First-principles data

With r2SCAN, we obtain for SrHBr (P4/nmm) an electron Fröhlich coupling constant of 2.56, a conduction-band polaron binding energy of 102 meV, an electron polaron mass of 0.89 m₀, an αh of 3.34, a h⁺ polaron binding energy of 139 meV and a h⁺ polaron eff. mass of 2.4 m₀. Calculations on C4H12O14P2Zn (P-1) with r²SCAN+rVV10 and r²SCAN yield an electron Fröhlich coupling constant of 6.59, an αh of 7.85 and a mean energy of the longitudinal polar phonons of 64 meV. With r²SCAN+rVV10 and r²SCAN, we obtain for C5H11KO8S (P21) an electron Fröhlich coupling constant of 3.79, a conduction-band polaron binding energy of 167 meV, an electron polaron mass of 2.7 m₀, an αh of 10.8 and a mean energy of the longitudinal polar phonons of 42 meV. With r2SCAN, we obtain for Pb2O(SeO4) (C2/m) an electron Fröhlich coupling constant of 3.85, a conduction-band polaron binding energy of 131 meV, an αh of 6.07 and a mean energy of the longitudinal polar phonons of 32 meV.